Calculated properties

amorphous SiO<sub>2</sub> with a surface OH density of 4.1 nm⁻², band of the torsion of OH bonded to Si (one mode per cell) at the reacting site before the step O-H* + O-Hf(C5H5)(NMe2)2* → (O)2Hf(C5H5)(NMe2)* + HNMe2 (earlier: HfCp(NMe2)3 binds at O-H and loses NMe2 as HNMe2), supercell cross-section 1.5 nm²
functional: PBEsol
remark: such values missed their lab check in r2SCAN+rVV10; one small patch, and a learned potential made the glass
harmonic frequency: 921 cm^-1

4H-SiC(0001) passivated with one OH group per surface silicon, band of the symmetric C-H stretch of CH3 bonded to Si (3 modes per cell) at the reacting site after the step O-H* + SiMe3(NMe2) → O-SiMe3* + HNMe2, supercell cross-section 1.0 nm²
functional: r2SCAN+rVV10
remark: an idealized termination; the product may have lower forms
intensity-weighted band center in the harmonic approximation: 3019 cm^-1
anharmonicity-corrected wavenumber (Morse model): 2891 cm^-1
harmonic wavenumber ν̃ of the deuterated analogue (D instead of H): 2171 cm^-1

Si(110) slab with H atoms on the remaining surface sites, band of the bend of H bonded to two Si (one mode per cell) at the reacting site after the step SiH3* → SiH* + H2(g) (at two bonded surface atoms (Ge-SiH3 and Ge-H)), supercell cross-section 1.3 nm²
functional: PBEsol
remark: the product may have lower forms
harmonic frequency: 682 cm^-1

β-silicon nitride, defect pair of carbon substituting for nitrogen and oxygen substituting for nitrogen (C<sub>N</sub>–O<sub>N</sub>), charge 0, Cs symmetry, local vibrational mode: the only one, mainly a stretch of Si-C
functional: RPBE at r2SCAN's lattice
harmonic vibrational frequency: 1187 cm^-1

Ge(001)-2×1 without spectator adsorbates, band of the bend of GeH bonded to three Ge (2 modes per cell) at the reacting site before the step I* + H* → HI(g) (at facing atoms of two dimer rows (Ge-I and Ge-H)), supercell cross-section 2.6 nm²
functional: r2SCAN+rVV10
intensity-weighted band center in the harmonic approximation: 545 cm^-1
harmonic wavenumber ν̃ of the deuterated analogue (D instead of H): 388 cm^-1

α-Al2O3 (space group R-3c), N on O's site, charge -1, C2 symmetry, local vibrational mode: the only one
functional: HSE06 at r2SCAN's lattice
remark: its lab check passed, but had no case like this
harmonic vibrational frequency: 948 cm^-1

hydroxylated (0001) surface of wurtzite ZnO with 5.6 bridging OH groups per nm², band of the antisymmetric Mo-O stretch of O bonded to Mo and Zn (one mode per cell) at the reacting site after the step O-H* + MoO2Cl2 → O-MoO2Cl* + HCl, supercell cross-section 1.1 nm²
functional: PBEsol
remark: such values missed their lab check in r2SCAN+rVV10; the slab has an unscreened polarization field; the product may have lower forms
harmonic frequency: 806 cm^-1

monoclinic hafnium oxide (space group P2<sub>1</sub>/c, #14), defect pair of indium substituting for hafnium and silicon substituting for hafnium (In<sub>Hf</sub>–Si<sub>Hf</sub>), charge -1, C1 symmetry, local vibrational mode: the 2nd highest of 2, mainly a stretch of O-Si
functional: r2SCAN
remark: its lab check passed, but had no case like this; may lie within the host's longitudinal optical band
harmonic vibrational frequency: 862 cm^-1
harmonic vibrational frequency with silicon-30 substituted for the defect's silicon-28 atom: 856 cm^-1
harmonic frequency ω with an O atom 1.66 Å away from the defect's Si labeled as ¹⁸O instead of ¹⁶O: 838 cm^-1

bare Ru(0001), band of the umbrella of CH3 bonded to N (mixed with the antisymmetric deformation of CH3 bonded to N; 7 modes per cell) at the reacting site after the step Hf(NMe2)4 → Hf(NMe2)3* + NMe2*, 1.0 nm² cell
functional: PBEsol
remark: such values missed their lab check in r2SCAN+rVV10; the product may have lower forms
intensity-weighted band center in the harmonic approximation: 1369 cm^-1

bixbyite In2O3 (space group Ia-3), interstitial H, charge +1, C1 symmetry, local vibrational mode: the highest of 4, mainly a stretch of O-H
functional: PBEsol at r2SCAN's lattice
remark: rough, as the stretch pulls hard on its neighbours
harmonic vibrational frequency: 3012 cm^-1